Simulation summary

formula; case; functional; remark; binding energy per atom against isolated adatoms (positive if bound) [eV]; energy to detach one atom as an isolated adatom [eV]; energy per atom relative to the bulk metal [eV]; binding energy per atom against free atoms (positive if bound) [eV]
Al_2 on bare Si(100)-p(2×2) with tilted (buckled) dimers; lowest total energy among the structures sampled, no cluster-surface reaction; r2SCAN+rVV10; this method missed its lab check; 0.65; 1.30; -0.19; 3.93